## rutile titania, interstitial chlorine
r2SCAN results
remark: the guest may have taken a host atom's site
distance from the Cl atom to its nearest neighbour, Ti (charge +1): 2.30 Å
distance from the Cl atom to its nearest neighbour, Ti (charge -1): 2.31 Å

## rhombohedral barium titanium oxide, chlorine dopant on an oxygen site
DD-RSH-CAM results
remark: this charge state isn't settled
distance from the Cl atom to its nearest neighbour, Ti (charge +1): 2.36 Å
displacement of the Cl atom from the lattice site (charge +1): 0.07 Å
distance from the Cl atom to its nearest neighbour, Ti (charge 0): 2.35 Å
displacement of the Cl atom from the lattice site (charge 0): 0.05 Å